ωB97M-V without VV10//ωB97X-D3(BJ) predicts that gaseous Pt(CO)2 (name: dicarbonylplatinum) has a dipole moment of 0.12 D.

ωB97M-V without VV10//ωB97X-D3(BJ) gives gaseous Ni(OAc) (name: (acetato)nickel) a dipole moment of 1.88 D.

ωB97M-V without VV10//ωB97X-D3(BJ) gives gaseous SnCl3(NiPr2) (name: trichloro(diisopropylamido)tin) a dipole moment of 3.63 D.

scalar-relativistic r2SCAN predicts that a neutral Se atom interacting with a neutral Hg atom in vacuum (lowest electronic state found, positive if the Hg end is positive) has a dipole at 0.35 Å internuclear separation of -3.82 D, a dipole at 0.4 Å internuclear separation of -4.06 D, a dipole at 0.45 Å internuclear separation of -1.31 D, a dipole at 0.5 Å internuclear separation of 2.85 D, a dipole at 0.6 Å internuclear separation of 2.47 D and a dipole at 0.7 Å internuclear separation of 1.15 D.

scalar-relativistic r2SCAN predicts that a neutral Co atom interacting with a neutral Y atom in vacuum (lowest electronic state found, positive if the Y end is positive) has a dipole at 1.2 Å internuclear separation of 2.88 D, a dipole at 1.3 Å internuclear separation of 2.52 D, a dipole at 1.4 Å internuclear separation of 2.36 D, a dipole at 1.5 Å internuclear separation of 2.39 D, a dipole at 1.6 Å internuclear separation of 2.52 D and a dipole at 1.8 Å internuclear separation of 2.88 D.

ωB97X-D3(BJ) gives gaseous RhH(acac)(CH3)(CO) (acac: acetylacetonate) (remark: a species has a lower, rearranged form) a dipole moment of 2.26 D.

PBE0-D3(BJ) predicts that gaseous TeI (remark: spin-orbit coupling is treated only roughly) has a dipole moment of 0.36 D, an energy of the highest occupied molecular orbital of -6.23 eV, a computed E_LUMO − E_HOMO of 1.95 eV, a zero-point correction of 1.3 kJ mol⁻¹, a standard-state entropy at 298 K of 272 J/(mol K) and a harmonic frequency of the mode with the highest IR intensity of 225 cm-1.

scalar-relativistic r2SCAN predicts that a neutral Ge atom interacting with a neutral Zr atom in vacuum (lowest electronic state found, positive if the Zr end is positive) has a dipole at 0.7 Å internuclear separation of 4.33 D, a dipole at 0.8 Å internuclear separation of 4.66 D, a dipole at 0.9 Å internuclear separation of 4.78 D, a dipole at 1 Å internuclear separation of 4.71 D, a dipole at 1.1 Å internuclear separation of 4.56 D and a dipole at 1.2 Å internuclear separation of 4.39 D.

PBE0-D3(BJ) predicts that gaseous MoOCl2 has an electric dipole moment of 0.13 D, a HOMO level of -7.51 eV, a computed frontier orbital energy gap of 4.01 eV, a vibrational zero-point energy of 13.8 kJ mol⁻¹ and a S_m° (T = 298 K) of 337 J/(mol K).

PBE0-D3(BJ) predicts that gaseous ZrF4(py) (py: pyridine) has a dipole moment of 7.34 D, an energy of the highest occupied molecular orbital of -8.64 eV, a computed E_LUMO − E_HOMO of 6.55 eV, a zero-point correction of 261.0 kJ mol⁻¹, a standard-state entropy at 298 K of 458 J/(mol K) and a harmonic frequency of the mode with the highest IR intensity of 640 cm-1.

PBE0-D3(BJ) gives gaseous AlMe2Cl(OH2) a dipole moment of 4.08 D, an energy of the highest occupied molecular orbital of -7.37 eV, a computed E_LUMO − E_HOMO of 6.36 eV, a zero-point correction of 257.4 kJ mol⁻¹, a standard-state entropy at 298 K of 402 J/(mol K) and a harmonic frequency of the mode with the highest IR intensity of 514 cm-1.

ωB97M-V without VV10//ωB97X-D3(BJ) predicts that gaseous BMe2(OiPr) (name: isopropoxydimethylborane) has a dipole moment of 1.42 D.

ωB97M-V without VV10//ωB97X-D3(BJ) gives gaseous ICl2 (name: iodine dichloride) a dipole moment of 1.02 D.

scalar-relativistic r2SCAN predicts that a neutral Mn atom interacting with a neutral Te atom in vacuum (lowest electronic state found, positive if the Te end is positive) has a dipole at 0.7 Å internuclear separation of -0.72 D, a dipole at 0.8 Å internuclear separation of -3.29 D, a dipole at 0.9 Å internuclear separation of -2.63 D, a dipole at 1 Å internuclear separation of -0.61 D, a dipole at 1.1 Å internuclear separation of -0.61 D and a dipole at 1.2 Å internuclear separation of -0.62 D.

scalar-relativistic r2SCAN gives a neutral Ni atom interacting with a neutral Bi atom in vacuum (lowest electronic state found, positive if the Bi end is positive) a dipole at 1.4 Å internuclear separation of 0.37 D, a dipole at 1.5 Å internuclear separation of -0.05 D, a dipole at 1.6 Å internuclear separation of -0.38 D, a dipole at 1.8 Å internuclear separation of -0.73 D, a dipole at 2 Å internuclear separation of -0.97 D and a dipole at 2.2 Å internuclear separation of -1.56 D.

ωB97M-V without VV10//ωB97X-D3(BJ) predicts that gaseous Ta(SiMe3)F4 (name: tetrafluoro(trimethylsilyl)tantalum) has a dipole moment of 2.20 D.

ωB97M-V without VV10//ωB97X-D3(BJ) gives gaseous Hf(NMe2)(OH)2 (name: (dimethylamido)dihydroxohafnium) a dipole moment of 0.77 D.

ωB97M-V without VV10//ωB97X-D3(BJ) predicts that gaseous MnI2 (name: manganese diiodide) has a dipole moment of 0.00 D.

PBE0-D3(BJ) gives gaseous Nb(OtBu)5 a dipole moment of 0.82 D, an energy of the highest occupied molecular orbital of -7.06 eV, a computed E_LUMO − E_HOMO of 6.26 eV, a zero-point correction of 1650.7 kJ mol⁻¹, a standard-state entropy at 298 K of 892 J/(mol K) and a harmonic frequency of the mode with the highest IR intensity of 1008 cm-1.

ωB97M-V without VV10//ωB97X-D3(BJ) gives gaseous Al(NEtMe)3 (name: tris(ethylmethylamido)aluminium) a dipole moment of 0.05 D.

ωB97M-V without VV10//ωB97X-D3(BJ) predicts that gaseous HfCl3(OPh) (name: trichloro(phenoxo)hafnium) has a dipole moment of 2.58 D.

ωB97M-V without VV10//ωB97X-D3(BJ) predicts that gaseous SnCp(OH) (name: (cyclopentadienyl)(hydroxo)tin) has a dipole moment of 1.81 D.

scalar-relativistic r2SCAN gives a neutral Pd atom interacting with a neutral Os atom in vacuum (lowest electronic state found, positive if the Os end is positive) a dipole at 0.4 Å internuclear separation of -1.48 D, a dipole at 0.45 Å internuclear separation of 0.87 D, a dipole at 0.5 Å internuclear separation of -0.23 D, a dipole at 0.6 Å internuclear separation of 0.25 D, a dipole at 0.7 Å internuclear separation of -0.24 D and a dipole at 0.8 Å internuclear separation of 1.08 D.

ωB97M-V without VV10//ωB97X-D3(BJ) gives gaseous W(OH)3 (name: trihydroxotungsten) (remark: a ground state's spin is unsure) a dipole moment of 1.11 D.

ωB97X-D3(BJ) predicts that gaseous TaBr4Cl has a dipole moment of 0.05 D.

scalar-relativistic r2SCAN gives a neutral He atom interacting with a neutral Nb atom in vacuum (lowest electronic state found, positive if the Nb end is positive) a dipole at 1.3 Å internuclear separation of 0.47 D, a dipole at 1.4 Å internuclear separation of 0.25 D, a dipole at 1.5 Å internuclear separation of 0.04 D, a dipole at 1.6 Å internuclear separation of -0.15 D, a dipole at 1.8 Å internuclear separation of -0.45 D and a dipole at 2 Å internuclear separation of -0.63 D.

ωB97X-D3(BJ) gives gaseous RhH2(Me-amd)(CO)2 (Me-amd: N,N'-dimethylacetamidinate) a dipole moment of 2.48 D.

ωB97X-D3(BJ) gives gaseous CoHCl3 (remark: spin-contaminated; a species has a lower, rearranged form) a dipole moment of 0.61 D.

ωB97M-V without VV10//ωB97X-D3(BJ) gives gaseous WO2H2 (name: dihydridodioxotungsten) a dipole moment of 2.77 D.

PBE0-D3(BJ) gives gaseous CoBr3 a dipole moment of 0.00 D, an energy of the highest occupied molecular orbital of -8.37 eV, a computed E_LUMO − E_HOMO of 3.42 eV, a zero-point correction of 7.1 kJ mol⁻¹, a standard-state entropy at 298 K of 369 J/(mol K) and a harmonic frequency of the mode with the highest IR intensity of 362 cm-1.

ωB97M-V without VV10//ωB97X-D3(BJ) predicts that gaseous Ga(NEt2)2 (name: bis(diethylamido)gallium) has a dipole moment of 0.12 D.

scalar-relativistic r2SCAN predicts that a neutral Ne atom interacting with a neutral Cd atom in vacuum (lowest electronic state found, positive if the Cd end is positive) has a dipole at 0.2 Å internuclear separation of -2.43 D, a dipole at 0.25 Å internuclear separation of -2.95 D, a dipole at 0.3 Å internuclear separation of -3.30 D, a dipole at 0.35 Å internuclear separation of -3.82 D, a dipole at 0.4 Å internuclear separation of -3.08 D and a dipole at 0.45 Å internuclear separation of -1.15 D.